- Sn3C [Imm2]: HSE06 electronic DOS in a window of about ±0.2 eV centered on the Fermi energy 0.139 states/eV per atom
- BaRh2GaAs [I4mm], +1% biaxial strain in the (100) plane, other dimensions held: MS-PBEl electronic DOS in a window of about ±0.2 eV centered on the Fermi energy 0.263 states/eV per atom
- Y2Ni3P4 [P-4m2]: LDA electronic DOS in a window of about ±0.2 eV centered on the Fermi energy 0.304 states/eV per atom
- BaPt2Zn2 intermetallic [I4/mmm]: r2SCAN+SOC electronic DOS in a window of about ±0.2 eV centered on the Fermi energy 0.375 states/eV per atom
- OsGa intermetallic [Pm-3m], lattice fixed to that of FeGa: GGA-PBEsol electronic DOS in a window of about ±0.2 eV centered on the Fermi energy 0.561 states/eV per atom, average vF 7.631 10⁵ m/s
- TiZrGe2Si2 [C2/m]: HSE06 electronic DOS in a window of about ±0.2 eV centered on the Fermi energy 0.378 states/eV per atom
- TiNb2Ga intermetallic [P4_2/mmc], lattice fixed to that of TiNb2Sn: r2SCAN+D3(BJ)-ATM+SOC electronic DOS in a window of about ±0.2 eV centered on the Fermi energy 1.363 states/eV per atom
- AgAl2O3I [Cm]: r2SCAN+D3(BJ) electronic DOS in a window of about ±0.2 eV centered on the Fermi energy 0.044 states/eV per atom
- vanadium carbide (VC) [Cmcm], lattice fixed to that of VB: HSEsol electronic DOS in a window of about ±0.2 eV centered on the Fermi energy 0.518 states/eV per atom, average vF 5.298 10⁵ m/s
- In2Te [Cmcm], +2% biaxial strain in the (100) plane: r²SCAN electronic DOS in a window of about ±0.2 eV centered on the Fermi energy 0.343 states/eV per atom, strain energy Es 4.044 meV/atom, mean in-plane normal stress in the tension-positive convention 1.014 GPa
- MnCoZn4 [P4/mmm], -3% uniaxial strain along [100]: HSE06 electronic DOS in a window of about ±0.2 eV centered on the Fermi energy 0.268 states/eV per atom, DOS spin polarization near EF -18.06 %, largest local magnetic moment (spin contribution) 4.199 μB, strain energy Es 57.24 meV/atom, uniaxial stress (tension positive) -0.884 GPa
- Y3Ge2 [R-3m]: LDA electronic DOS in a window of about ±0.2 eV centered on the Fermi energy 1.281 states/eV per atom
- Sr2CuZn intermetallic [R3m], +1.2% [11-20] uniaxial strain: vdW-DF3-opt2 electronic DOS in a window of about ±0.2 eV centered on the Fermi energy 0.664 states/eV per atom, average vF 5.043 10⁵ m/s
- VTaNb intermetallic [P3m1], lattice fixed to that of TiTaNb: GGA-PBEsol electronic DOS in a window of about ±0.2 eV centered on the Fermi energy 1.647 states/eV per atom, average vF 2.904 10⁵ m/s, direction-averaged Drude plasma frequency 5.851 eV, in-plane Drude plasma frequency 5.678 eV, Drude ħω_p (c-axis component) 6.181 eV, mean ρ0 × λ over crystal directions 5.907 10⁻¹⁶ Ω m²
- Pb3SnCGe3 [P3m1]: MS-B86bl electronic DOS in a window of about ±0.2 eV centered on the Fermi energy 0.265 states/eV per atom
- rock-salt HfN, +2.4% [111] uniaxial strain: OFR2 electronic DOS in a window of about ±0.2 eV centered on the Fermi energy 0.302 states/eV per atom, average vF 10.66 10⁵ m/s, strain energy Es 6.359 meV/atom, uniaxial stress (tension positive) 7.583 GPa
- Y3Ni2Au [P4/mmm]: SCAN electronic DOS in a window of about ±0.2 eV centered on the Fermi energy 0.696 states/eV per atom
- Ti2W3 intermetallic [R-3m]: optB88-vdW electronic DOS in a window of about ±0.2 eV centered on the Fermi energy 1.167 states/eV per atom
- tungsten titanium carbide (W4TiC5) [Amm2]: WC electronic DOS in a window of about ±0.2 eV centered on the Fermi energy 0.551 states/eV per atom
- LaFeGa5 intermetallic [P4/mmm]: GAM (remark: not the ground state; doubtful) electronic DOS in a window of about ±0.2 eV centered on the Fermi energy 0.529 states/eV per atom
- Hf4VRu intermetallic [P4/mmm]: SCAN (remark: not the ground state) electronic DOS in a window of about ±0.2 eV centered on the Fermi energy 0.856 states/eV per atom, DOS spin polarization near EF -11.39 %, largest local magnetic moment (spin contribution) 2.112 μB
- ZnZrNi2 [P4/mmm], on the lattice of MgZrNi2: LDA electronic DOS in a window of about ±0.2 eV centered on the Fermi energy 0.762 states/eV per atom, average vF 3.401 10⁵ m/s
- cobalt silicide (Co4Si) [I4/m], -1.5% [001] uniaxial strain: AM05 electronic DOS in a window of about ±0.2 eV centered on the Fermi energy 1.335 states/eV per atom, DOS spin polarization near EF -56.36 %, largest local magnetic moment (spin contribution) 1.173 μB
- praseodymium iron silicide (PrFeSi) [P4/nmm]: GGA-PBEsol electronic DOS in a window of about ±0.2 eV centered on the Fermi energy 2.285 states/eV per atom, DOS spin polarization near EF 63.77 %, largest local magnetic moment (spin contribution) 1.903 μB